Simulation summary

At the HSE06 level, interstitial O in monoclinic HfO2 in P21/c (charge -1, spin 1/2, about C1 symmetry, nucleus: Hf with 8 O at 2.06 to 2.31 Å, 2.1 Å from the atom with the most spin) (remark: this charge is never the stable one; the isotropic part lacks core polarization) shows a principal ¹⁷⁷Hf hyperfine value (smallest in size) of -25.9 MHz, a principal ¹⁷⁷Hf hyperfine value (middle in size) of -26.4 MHz and a principal ¹⁷⁷Hf hyperfine value (largest in size) of -27.9 MHz.